{"compound": "O10 Si3 Sr4", "space_group": "I4/mmm", "method": "HSE06", "density [g/cm3]": 5.452, "mean distance to the closest neighbouring atom [angstrom]": 1.993, "lattice constant a [angstrom]": 3.672, "c-axis length [angstrom]": 26.86, "⟨d_NN⟩ (Si site, 6-fold coordination) [angstrom]": 1.828}
{"compound": "YSi2", "space_group": "P6/mmm", "method": "HSE06", "remark": "doubtful: it includes the strain energy of another functional's geometry", "formation enthalpy [eV atom⁻¹]": -0.5}